First-principles data

According to MACE-MPA-0 (machine-learned potential), the (110) surface of BaSrMgIn (F-43m) (8.8 Å film) has a γ_surf of 0.43 J/m^2.
At the PBEsol+DMFT level, triclinic MnAsSeS₃ (P-1, no. 2) shows a largest local d moment surviving at long times in the paramagnet of 2.527 μB and a largest instantaneous d-electron local moment of 2.901 μB.
At the PBEsol level, CoAuSn6 (R-3) shows a lowest ω_opt(Γ) (< 0 if imaginary) of 30.89 cm-1.
At the r2SCAN level, tetragonal Co₂Pt₂NiAl (P4mm, no. 99) shows a mean atomic volume of 12.7 A^3/atom.
According to optB88-vdW, the Sc_U defect (site 1 of 4) in orthorhombic U₄B₃C₅ (Pmm2, no. 25) (x_Sc = 25%) has an electronic DOS in a window of about ±0.4 eV centered on the Fermi energy of 0.932 states/eV per atom.
At the MACE-MPA-0 (machine-learned potential) level, tetragonal CrNi₄ (I4/m, no. 87) shows a formation enthalpy of 0.00 eV atom⁻¹.
At the r2SCAN level, a (110)-oriented orthorhombic CsUAgSe₃ surface (Cmcm, no. 63) (slab thickness = 8.1 Å) shows an ionization potential of 4.47 eV.
According to PBEsol, tetragonal Zr₄Cu₃ (I4/mmm, no. 139) has a lowest ω_opt(Γ) (< 0 if imaginary) of 73.34 cm-1.
At the HSE06 level, monoclinic NbPt₂Pd₆ (C2/m, no. 12) shows a theoretical energy gap of 0.00 eV.
At the EV93 level, Se2Te (C2) (remark: doubtful) shows an energy at which optical absorption first reaches 10 per micrometre of 0.896 eV.
At the r2SCAN level, hexagonal Ca₂Mg₃Zn (P6₃/mmc, no. 194) shows a cell length a of 6.149 Å and a c of 9.411 Å.
At the r2SCAN level, monoclinic In₃AlGaPAs₄ (C2, no. 5) shows a conduction-band effective mass of 0.06 m0.